crystal	case	functional	remark	initial-state O 1s binding energy relative to the average for oxygen in the defect-free film [eV]	initial-state contribution to the O 1s binding energy shift, referenced to the same atom with no defect present [eV]
a-Ga2O3	O atom (bonded to 3 Ga; 3.06 Å from the defect) at interstitial H (charge -1; as a hydroxyl; nearest metals Ga at 2.4 Å, Ga at 2.4 Å, Ga at 2.8 Å, Ga at 3.2 Å and Ga at 3.4 Å)	r2SCAN	not checked against measurements; a learned potential made the glass; metals trap two of the electrons, and in HSE06 such forms are almost never as stable as charge +1; includes a lasting rearrangement of the glass; without the cell's charged background, about 0.2 eV higher per unit of positive charge; with the core hole its sign may differ	-0.48	-0.29